Calculated properties

Q: What does hybrid DFT (HSE06) give for the (10-10) face of rhombohedral Pd5Sn (space group R32) (t_film = 4.2 Å)?
A: The average DOS within approximately ±0.2 eV of the Fermi level is 0.338 states/eV per atom.

Q: What does HSE03 give for a slab cut parallel to the (10-10) plane of Sc6MnAs2 (roughly 12 angstroms thick, using the ordered phase's crystallographic axes, outermost scandium atoms replaced by hafnium)?
A: The average DOS within approximately ±0.2 eV of the Fermi level is 0.425 states/eV per atom, the spin polarization near EF is -8.86 % and the largest on-site spin moment is 3.287 μB.

Task: estimate the DFT-PBEsol result for the (11-20) face of rhombohedral BaZrP2 (space group R-3m) (t_film = 9.8 Å).
Answer: average DOS within approximately ±0.2 eV of the Fermi level 0.329 states/eV per atom

Q: What does hybrid DFT (HSE06) give for the (100) surface of SrMg2AuGa (space group I4mm) (6.6 Å film)?
A: The average DOS within approximately ±0.2 eV of the Fermi level is 0.469 states/eV per atom.

Q: What does DFT-PBEsol give for the (0001) face of hexagonal Ag3Sn (space group P6_3/mmc) (t_film = 4.7 Å) (remark: doubtful: the k-mesh, or the interpolation on it, may be too coarse)?
A: The average DOS within approximately ±0.2 eV of the Fermi level is 0.457 states/eV per atom.

Q: What does SCAN+rVV10 give for the (0 1 0) face of orthorhombic Ag5Cu4 (space group Fmm2) (t_film = 11.8 Å)?
A: The average DOS within approximately ±0.2 eV of the Fermi level is 0.313 states/eV per atom.

Task: estimate the r²SCAN+D3(BJ) result for a sheet of Hf2VS2Se4 (space group Cm) (2 layers).
Answer: average DOS within approximately ±0.2 eV of the Fermi level 0.315 states/eV per atom, spin polarization near EF 71.51 % and largest on-site spin moment 1.405 μB

Task: estimate the hybrid DFT (HSE06) result for a slab cut parallel to the (100) plane of LaAg4Al2 (thickness ≈ 10 Å, indices referred to the ordered cell) (remark: doubtful).
Answer: average DOS within approximately ±0.2 eV of the Fermi level 0.410 states/eV per atom

Task: estimate the DFT-PBEsol result for a slab cut parallel to the (101) plane of Fe4CoSi (roughly 11 angstroms thick, using the ordered phase's crystallographic axes, outermost iron atoms replaced by osmium).
Answer: average DOS within approximately ±0.2 eV of the Fermi level 1.034 states/eV per atom, spin polarization near EF 6.96 % and largest on-site spin moment 2.666 μB

Q: What does hybrid DFT (HSE06) give for the (1 0 0) face of tetragonal Hf2RuGe2 (space group P4/mbm) (t_film = 6.4 Å)?
A: The average DOS within approximately ±0.2 eV of the Fermi level is 0.468 states/eV per atom.

Task: estimate the DFT (r2SCAN) result for the (1 1 0) face of tetragonal RuIrO4 (space group I4_1md) (t_film = 11.2 Å).
Answer: average DOS within approximately ±0.2 eV of the Fermi level 0.623 states/eV per atom

Task: estimate the hybrid DFT (HSE06) result for the (11-20) face of trigonal HfTa3C2As2 (space group P3m1) (t_film = 6.6 Å).
Answer: average DOS within approximately ±0.2 eV of the Fermi level 0.344 states/eV per atom